| Compound | Space group | Functional | Electron effective mass m* [m_0] |
|---|---|---|---|
| tetragonal BaSe$_{2}$ | I4$_{1}$/amd | r2SCAN+rVV10 | 0.39 |
| rhombohedral Cs$_{4}$EuMg$_{3}$F$_{12}$ | R$\bar{3}$m | DFT (r2SCAN) | 0.47 |